First-principles data

Task: estimate the HSE06 hybrid DFT result for Ti10Zn8InGa (space group I4/mmm).
Answer: mean atomic volume 15.8 A^3/atom

Task: estimate the r2SCAN meta-GGA result for triclinic AlPS2Se2 (space group P1).
Answer: electron effective mass 0.77 m0